Calculated properties

r2SCAN+rVV10//rev-vdW-DF2 gives CH2CHCCH adsorbed on Al/Rh-terminated RhAl(110) (remark: the same calculation in rev-vdW-DF2 missed its lab check on binding energies) an adsorption free energy in the harmonic approximation at 200 °C and 10 Pa of -1.24 eV, an adsorption free energy in the harmonic approximation at 300 °C and 10 Pa of -0.93 eV and an adsorption free energy in the harmonic approximation at 400 °C and 10 Pa of -0.64 eV.
HSE06 on r2SCAN+rVV10 geometries gives perovskite SrTiO3 with 1 In for Ti and 1 interstitial H in 4 formula units (lowest arrangement found, stress-free, space group P1) (remark: not checked against measurements) a calculated band gap of 3.57 eV.
r2SCAN with HSE06 band edges gives interstitial Cu in B$_{4}$C (space group Cm) (under the most favourable growth conditions for the dopant, Δμ_Cu = 0 eV relative to the elemental phase) (remark: a lower state may be missing; not checked against measurements) an energy of formation for net charge +2 with the electron chemical potential at the VBM of 2.39 eV, an energy of formation for net charge +1 with the electron chemical potential at the VBM of 1.74 eV, an energy of formation for net charge 0 with the electron chemical potential at the VBM of 5.13 eV, an energy of formation for net charge -1 with the electron chemical potential at the VBM of 7.83 eV and a ΔH$_{f}$ (E$_{F}$ = E$_{VBM}$ + E$_{g}$/2) of 3.64 eV.
r2SCAN with a full core hole predicts that an O atom (neighbours Zn at 1.93 Å (which has 4 O), Zn at 1.94 Å (4 O), Zn at 1.94 Å (4 O), In at 2.16 Å (6 O)) in amorphous oxide with a metal composition of In:Ga:Zn = 1:1:4 (defect-free, melt-quenched sample 2, broadened by 1 eV, energy scale aligned to the experimental peak of ZnO) (remark: such values missed their lab check; a learned potential made the glass) has a photon energy at which the O K-edge absorption cross section first reaches 0.25 Mb of 532.23 eV, a centre of gravity of the oxygen K-edge X-ray absorption spectrum over 528–548 eV of 539.00 eV, an energy of the 1st of 4 peaks in the oxygen K-edge X-ray absorption spectrum of 534.7 eV, a photon energy of O K-edge absorption peak 2 of 4 of 536.7 eV, a photon energy at the 3rd of 4 O K-edge absorption maxima of 538.0 eV and a position of the 4th of 4 absorption peaks at the O K edge of 541.6 eV.